Computed values

| crystal | symmetry | case | method | remark | result |
|---|---|---|---|---|---|
| LuAlO$_3$ (lutetium orthoaluminate) | Pnma | (001) surface plane, 10.2 Å thick film | LAK | - | ionization energy 6.49 eV |
| LaY$_2$Ni$_9$ | R-3m | - | GGA-PBEsol | doubtful: the average over energy may be far from the value at the Fermi level itself, and can even change the other way | density of states within about 0.4 eV of the Fermi level 0.994 states/eV per atom |